First-principles data

r2SCAN+rVV10 predicts that an unsupported slab model of β-Ga2O3(001) built from 6 cation layers of the C2/m crystal (indexed on a 12.2 × 3.0 × 5.8 Å cell, bare) (remark: not checked against measurements) has a surface stress component parallel to the 3.04 Å lattice vector (positive = tensile) of 0.17 N/m, an in-plane surface stress normal to the 3.04 Å lattice vector (positive = tensile) of 2.14 N/m and a magnitude of the surface stress fxy (x along the 3.04 Å cell edge) of 0.01 N/m.